An In atom (bonded to 6 O; to 5 O without the defect; 3.77 Å from the defect) at an O vacancy with one H 4.2 Å away (charge -1; as H on metal; the missing O was bonded to 2 In, 1 Ga and 1 Zn; the metals nearest to the vacant site are In at 1.6 Å, In at 2.0 Å, Zn at 2.2 Å, Ga at 3.3 Å and Ga at 3.4 Å) in amorphous InGaZnO4 was studied in HSE06 on r2SCAN geometries (remark: such values missed their lab check, which had only other elements; a learned potential made the glass; metals trap two of the electrons, and in HSE06 such forms are almost never as stable as charge +1), where its quadrupole coupling constant C_Q of ¹¹⁵In equals 288 MHz.

Within r2SCAN with semicore states, an In atom (bonded to 6 O at 2.06 to 2.29 Å) in amorphous In2O3 (defect-free, quenched sample 6) (remark: such values missed their lab check, which had only other elements; a learned potential made the glass) is found to have a quadrupole coupling constant C_Q of ¹¹⁵In of 161 MHz.

Within LAK on r2SCAN geometries, an In atom (bonded to 6 O; 3.59 Å from the defect) at an O vacancy (charge +2; the missing O was bonded to 3 In; nearest metals In at 2.5 Å, In at 2.6 Å, In at 2.9 Å, Ga at 3.1 Å and In at 3.2 Å) in amorphous In-Ga-O with In:Ga = 3:1 (remark: such values missed their lab check, which had only other elements; a learned potential made the glass; includes a lasting rearrangement of the glass) is found to have a quadrupole coupling constant C_Q of ¹¹⁵In of -138 MHz.

An In atom (neighbours O at 2.13, 2.15, 2.21, 2.22 and 2.28 Å; H at 1.93 Å; nearest metal Zn at 3.13 Å; 1.92 Å from the defect) at an O vacancy holding one H (charge +1; as H on metal; the missing O was bonded to 3 In; nearest metals In at 1.9 Å, In at 2.3 Å, In at 2.6 Å, Zn at 3.3 Å and Zn at 3.3 Å) in amorphous In-Zn-O with In:Zn = 1:1 was studied in HSE06 on r2SCAN geometries (remark: such values missed their lab check, which had only other elements; a learned potential made the glass; includes a lasting rearrangement of the glass), where its quadrupole coupling constant C_Q of ¹¹⁵In equals 156 MHz and its quadrupole asymmetry parameter η equals 0.36.

An In atom (bonded to 6 O at 2.14 to 2.26 Å) in amorphous In-Zn oxide (In:Zn = 5:1) (defect-free, quenched sample 7) was studied in r2SCAN with semicore states (remark: such values missed their lab check, which had only other elements; a learned potential made the glass), where its quadrupole coupling constant C_Q of ¹¹⁵In equals 112 MHz.

An In atom (bonded to 5 O; to 6 O without the defect; 2.53 Å from the defect) at an O vacancy (charge +2; the missing O was bonded to 2 In and 2 Ga; nearest metals Ga at 2.2 Å, In at 2.4 Å, In at 2.5 Å, Ga at 3.0 Å and Ga at 3.3 Å) in amorphous In-Ga-Zn-O (In:Ga:Zn = 2:3:1) was studied in r²SCAN (remark: such values missed their lab check, which had only other elements; a learned potential made the glass), where its quadrupole coupling constant C_Q of ¹¹⁵In equals 315 MHz and its quadrupole asymmetry parameter η equals 0.26.

Within r2SCAN with semicore states, an In atom (bonded to 5 O at 2.09 to 2.21 Å) in amorphous In-Ga-Zn oxide (In:Ga:Zn = 1:1:4) (defect-free, quenched sample 5) (remark: such values missed their lab check, which had only other elements; a learned potential made the glass) is found to have a quadrupole coupling constant C_Q of ¹¹⁵In of 278 MHz.

An In atom (bonded to 6 O at 2.09 to 2.55 Å) in amorphous In-Zn-O with In:Zn = 2:1 (quenched structure 6, no defects) was studied in r2SCAN with semicore states (remark: such values missed their lab check, which had only other elements; a learned potential made the glass; the sign means little, as η is near 1), where its quadrupole coupling constant C_Q of ¹¹⁵In equals -264 MHz.